Crystal	Space group	System	Theory	Remark	Vacuum work function [eV]
La3PtCu	C2/m	(010) surface, 4.0 Å film	HSE	-	2.5
Pt2Rh	-	(001)-oriented slab, thickness ~12 Å, Ir replacing the outermost Pt atoms	LDA	-	5.8
IrPd8	I4/mmm	(0 0 1) slab, d_slab = 3.9 Å	GGA-PBEsol	-	5.2
AgITe	C2/m	(0 1 0) slab, d_slab = 10.5 Å	HSE	-	5.8
Al6Cu2Ru	P-3m1	(10-11) slab, d_slab = 9.9 Å	r2SCAN+SOC	-	4.1
Co3Pd2Pt	-	(100)-oriented slab, film thickness ~11 Å, plane indexed on the ordered lattice	optB88-vdW	-	4.9
SrAg4Ge2	Cmmm	(100) surface, 11.0 Å film	HISS	-	3.9
AlC2SnTi4	P-6m2	(11-20) slab, d_slab = 7.7 Å	GGA-PBEsol	-	3.5
BiCs2F6	Fm-3m	(1 1 0) slab, d_slab = 9.9 Å	r2SCAN+SOC	-	5.8
As2AuPdSr	-	(100)-oriented slab, film thickness ~9 Å, plane indexed on the ordered lattice	SCAN+rVV10	-	4.1
CN	Pnnm	(0 1 0) slab, d_slab = 10.6 Å	LDA	doubtful	4.6
Zr8Au	I4/mmm	(001) surface, 4.2 Å film	HSE	-	3.6
Cu2PdSc2	I4/mmm	(1 0 1) slab, d_slab = 9.6 Å	r2SCAN+SOC	-	3.3
CuLaRhY	F-43m	(1 1 0) slab, d_slab = 12.3 Å	r²SCAN	-	2.8
AuIn8Pd6	R-3	(10-11) slab, d_slab = 12.5 Å	GGA-PBEsol	-	4.4
CrV7	I4/mmm	(1 0 0) slab, d_slab = 6.2 Å	r2SCAN+rVV10	-	5.0
N2ScTi2	Immm	(0 1 0) slab, d_slab = 4.1 Å	GGA-PBEsol	-	3.0
RbK3Na2As2	P3m1	(11-20) surface, 13.3 Å film	LDA	doubtful	2.9
post-perovskite calcium iridate	-	(1 1 0) slab, d_slab = 6.0 Å	BLYP	-	4.1
ThZn4	I4/mmm	(1 0 0) slab, d_slab = 6.3 Å	optPBE-vdW	-	4.1
Sr2Sn2Bi	Cmmm	(110) surface, 13.1 Å film	r²SCAN	-	3.2
Al4Ir5Mo	P4/mmm	(1 0 1) slab, d_slab = 5.7 Å	r²SCAN	-	4.2
Au3Ca2Zn6	P-62m	(10-10) slab, d_slab = 13.2 Å	HSE	-	3.7
Hf2Co2In	P4/mbm	(100) surface, 7.1 Å film	HSEsol	-	3.7